At the r²SCAN + SOC level, holes in Mg2Ga2S5 (space group P-3m1) shows a Seebeck coefficient at 300 K (doping 1e+18 per cm³) of 623 μV/K, a Seebeck coefficient at 300 K (doping 1e+19 per cm³) of 427 μV/K, a Seebeck coefficient at 300 K (doping 1e+20 per cm³) of 244 μV/K and a Seebeck coefficient at 300 K (doping 1e+21 per cm³) of 63 μV/K.
According to HSE06 + SOC, electrons in Sr2SnTe2S2 (space group P21/m) has a Seebeck coefficient at 300 K (doping 1e+18 per cm³) of -418 μV/K, a Seebeck coefficient at 300 K (doping 1e+19 per cm³) of -226 μV/K and a Seebeck coefficient at 300 K (doping 1e+20 per cm³) of -78 μV/K.
According to HSE06 + SOC, electrons in Zn₃In₂Te₆ (space group R3) has a Seebeck coefficient at 300 K (doping 1e+18 per cm³) of -254 μV/K, a Seebeck coefficient at 300 K (doping 1e+19 per cm³) of -97 μV/K and a Seebeck coefficient at 300 K (doping 1e+20 per cm³) of -65 μV/K.
According to r²SCAN + SOC, holes in CaLaON (space group P4/mmm) (remark: The undoped crystal's own electrons and holes change the coefficient by 10 μV/K or more up to 10¹⁹ per cm³ at 600 K and up to 10²⁰ at 900 K, and the second set's often at heavier doping and lower temperature too. Those values, of which some even have their sign reversed, hang on the gap, and on giving electrons and holes the same relaxation time. r2SCAN usually makes a gap too narrow. HSE06 gives these bands a gap of 0.90 eV) has a Seebeck coefficient at 300 K (doping 1e+18 per cm³) of 450 μV/K, a Seebeck coefficient at 300 K (doping 1e+19 per cm³) of 263 μV/K, a Seebeck coefficient at 300 K (doping 1e+20 per cm³) of 116 μV/K and a Seebeck coefficient at 300 K (doping 1e+21 per cm³) of 46 μV/K.
At the HSE06 + SOC level, holes in Ca(SCN)₂·2H₂O (space group Pnma) shows a Seebeck coefficient at 300 K (doping 1e+18 per cm³) of 710 μV/K, a Seebeck coefficient at 300 K (doping 1e+19 per cm³) of 511 μV/K, a Seebeck coefficient at 300 K (doping 1e+20 per cm³) of 313 μV/K and a Seebeck coefficient at 300 K (doping 1e+21 per cm³) of 121 μV/K.
At the r²SCAN + SOC level, electrons in TbAuSn (space group P6₃mc) (remark: The undoped crystal's own electrons and holes change the coefficient by 10 μV/K or more up to 10²¹ per cm³ at 300 K, up to 10²¹ at 600 K and up to 10²¹ at 900 K, and the second set's often at heavier doping and lower temperature too. Those values hang on the overlap, and on giving electrons and holes the same relaxation time. r2SCAN can close a real gap. In the DFT code and without spin-orbit coupling, HSE06 gives these bands no gap) shows a Seebeck coefficient at 300 K (doping 1e+18 per cm³) of -17 μV/K, a Seebeck coefficient at 300 K (doping 1e+19 per cm³) of -17 μV/K, a Seebeck coefficient at 300 K (doping 1e+20 per cm³) of -20 μV/K and a Seebeck coefficient at 300 K (doping 1e+21 per cm³) of -31 μV/K.
According to r²SCAN + SOC, holes in CaTiSi₂O₇ (space group C2) has a Seebeck coefficient at 300 K (doping 1e+18 per cm³) of 657 μV/K, a Seebeck coefficient at 300 K (doping 1e+19 per cm³) of 459 μV/K, a Seebeck coefficient at 300 K (doping 1e+20 per cm³) of 267 μV/K and a Seebeck coefficient at 300 K (doping 1e+21 per cm³) of 116 μV/K.
According to r²SCAN + SOC, holes in Cs₄CaMg₃F₁₂ (space group R-3m) (remark: The holes are so heavy that they may hop rather than move in bands, which the calculation assumes) has a Seebeck coefficient at 300 K (doping 1e+18 per cm³) of 812 μV/K, a Seebeck coefficient at 300 K (doping 1e+19 per cm³) of 614 μV/K, a Seebeck coefficient at 300 K (doping 1e+20 per cm³) of 415 μV/K and a Seebeck coefficient at 300 K (doping 1e+21 per cm³) of 215 μV/K.
According to HSE06 + SOC, electrons in Ga2TeSe2 (space group Cc) has a Seebeck coefficient at 300 K (doping 1e+18 per cm³) of -347 μV/K, a Seebeck coefficient at 300 K (doping 1e+19 per cm³) of -192 μV/K, a Seebeck coefficient at 300 K (doping 1e+20 per cm³) of -77 μV/K and a Seebeck coefficient at 300 K (doping 1e+21 per cm³) of -59 μV/K.
According to HSE06 + SOC, electrons in Cs₂KRhF₆ (space group Fm-3m) has a Seebeck coefficient at 300 K (doping 1e+18 per cm³) of -712 μV/K, a Seebeck coefficient at 300 K (doping 1e+19 per cm³) of -514 μV/K, a Seebeck coefficient at 300 K (doping 1e+20 per cm³) of -317 μV/K and a Seebeck coefficient at 300 K (doping 1e+21 per cm³) of -130 μV/K.
At the HSE06 + SOC level, electrons in MoSi2-type OsAl₂ shows a Seebeck coefficient at 300 K (doping 1e+18 per cm³) of -566 μV/K, a Seebeck coefficient at 300 K (doping 1e+19 per cm³) of -370 μV/K, a Seebeck coefficient at 300 K (doping 1e+20 per cm³) of -189 μV/K and a Seebeck coefficient at 300 K (doping 1e+21 per cm³) of -85 μV/K.
According to r²SCAN + SOC, holes in wurtzite-derived Zn₃WN₄ has a Seebeck coefficient at 300 K (doping 1e+18 per cm³) of 543 μV/K, a Seebeck coefficient at 300 K (doping 1e+19 per cm³) of 346 μV/K, a Seebeck coefficient at 300 K (doping 1e+20 per cm³) of 167 μV/K and a Seebeck coefficient at 300 K (doping 1e+21 per cm³) of 80 μV/K.
According to HSE06 + SOC, electrons in CsAlBr₄ (cesium aluminum bromide) (space group Pnma) has a Seebeck coefficient at 300 K (doping 1e+18 per cm³) of -366 μV/K, a Seebeck coefficient at 300 K (doping 1e+19 per cm³) of -180 μV/K and a Seebeck coefficient at 300 K (doping 1e+20 per cm³) of -53 μV/K.
At the r²SCAN + SOC level, holes in Sr₃Lu₄O₉ (space group R3) (remark: The holes are so heavy that they may hop rather than move in bands, which the calculation assumes) shows a Seebeck coefficient at 300 K (doping 1e+18 per cm³) of 708 μV/K, a Seebeck coefficient at 300 K (doping 1e+19 per cm³) of 510 μV/K, a Seebeck coefficient at 300 K (doping 1e+20 per cm³) of 316 μV/K and a Seebeck coefficient at 300 K (doping 1e+21 per cm³) of 141 μV/K.
At the HSE06 + SOC level, electrons in CaCuN (space group P4₂/mmc) shows a Seebeck coefficient at 300 K (doping 1e+18 per cm³) of -529 μV/K, a Seebeck coefficient at 300 K (doping 1e+19 per cm³) of -342 μV/K, a Seebeck coefficient at 300 K (doping 1e+20 per cm³) of -168 μV/K and a Seebeck coefficient at 300 K (doping 1e+21 per cm³) of -30 μV/K.
At the r²SCAN + SOC level, holes in SrPdF₄ (space group I4/mcm) (remark: The undoped crystal's own electrons and holes change the coefficient by 10 μV/K or more up to 10¹⁸ per cm³ at 900 K, and the second set's often at heavier doping and lower temperature too. Those values hang on the gap, and on giving electrons and holes the same relaxation time. r2SCAN usually makes a gap too narrow. HSE06 gives these bands a gap of 3.58 eV; The holes are so heavy that they may hop rather than move in bands, which the calculation assumes) shows a Seebeck coefficient at 300 K (doping 1e+18 per cm³) of 806 μV/K, a Seebeck coefficient at 300 K (doping 1e+19 per cm³) of 607 μV/K, a Seebeck coefficient at 300 K (doping 1e+20 per cm³) of 409 μV/K and a Seebeck coefficient at 300 K (doping 1e+21 per cm³) of 212 μV/K.